* MgZn2S3 (Cmc21): Boltzmann equation in r2SCAN share of the lattice thermal conductivity that is tunnelling between modes at 300 K by the Boltzmann equation in r2SCAN 0.90 %, ratio of the best direction's lattice thermal conductivity to the worst's at 300 K by the Boltzmann equation in r2SCAN 1.16, lattice thermal conductivity in its worst direction at 300 K by the Boltzmann equation in r2SCAN 14.50 W/(m K), mean width of the phonons, as a share of their frequency, at 300 K by the Boltzmann equation in r2SCAN 1.33 %, mean lattice thermal conductivity in r2SCAN at 300 K 15.6 W/(m K)
* In1 Rb1 Te2 (#140): Boltzmann equation in r2SCAN+rVV10 share of the lattice thermal conductivity that is tunnelling between modes at 300 K by the Boltzmann equation in r2SCAN 5.00 %, ratio of the best direction's lattice thermal conductivity to the worst's at 300 K by the Boltzmann equation in r2SCAN 2.33, lattice thermal conductivity in its worst direction at 300 K by the Boltzmann equation in r2SCAN 1.01 W/(m K), mean width of the phonons, as a share of their frequency, at 300 K by the Boltzmann equation in r2SCAN 2.10 %, mean lattice thermal conductivity at 300 K by the Boltzmann equation in r2SCAN 1.45 W/(m K)